DFT results

formula	symmetry	system	functional	remark	⁵¹V quadrupolar coupling constant [MHz]
anatase TiO$_{2}$	I4$_{1}$/amd	vanadium replacing Ti, charge 0, spin 1/2, about Cs symmetry, nucleus: V with 6 O at 1.77 to 2.08 Å, part of the defect and with the most spin	PBEsol on HSE06 geometries	not checked against measurements	-3.92
4H-SiC	P6$_{3}$mc	pair made of vanadium replacing Si and B replacing C, 4H polytype, charge -1, spin 1/2, on the quasi-cubic site of C and the quasi-cubic site of Si, about Cs symmetry, nucleus: V with 3 C at 1.97 to 1.98 Å and 1 B at 2.00 Å, part of the defect and with the most spin	DD-PBE0 on HSE06 geometries	not checked against measurements; a mean over unlike nuclei or directions; sensitive to the k-mesh	-6.56
monoclinic HfO2	P21/c	vanadium (V, which isn't a vacancy) on Hf's site, charge -1, spin 1, about C1 symmetry, nucleus: V with 7 O at 2.02 to 2.30 Å, part of the defect and with the most spin	PBEsol on HSE06 geometries	not checked against measurements	-4.76
α-Al$_{2}$O$_{3}$	R$\bar{3}$c	vanadium replacing Al, charge -1, spin 3/2, about C3 symmetry, nucleus: V with 6 O at 2.03 to 2.08 Å, part of the defect and with the most spin	PBEsol on HSE06 geometries	not checked against measurements	-0.48
monoclinic ZrO$_{2}$	P2$_{1}$/c	vanadium replacing Zr, charge 0, spin 1/2, about C1 symmetry, nucleus: V with 6 O at 1.76 to 2.35 Å, part of the defect and with the most spin	PBEsol on HSE06 geometries	not checked against measurements	-8.49